Calculated properties

Formula & Symmetry & Case & Theory & Remark & Result \\
\hline
Ba$_{2}$Sb & I4/mmm & -0.5% [110] uniaxial strain & HSE03 & doubtful & density of states within about 0.2 eV of the Fermi level 0.446 states/eV per atom \\
TiVAl2 & P4/mmm & - & DFT-HSE06 & - & density of states within about 0.2 eV of the Fermi level 0.483 states/eV per atom; mean Fermi velocity 3.758 10⁵ m/s \\
Al$_{2}$RhRu & Fm$\bar{3}$m & - & r²SCAN+rVV10 & - & density of states within about 0.2 eV of the Fermi level 0.257 states/eV per atom; mean Fermi velocity 8.919 10⁵ m/s \\
Ta$_{3}$V & P2/m & - & DFT-r2SCAN & - & phonon-limited resistivity at 300 K 27 μΩ cm \\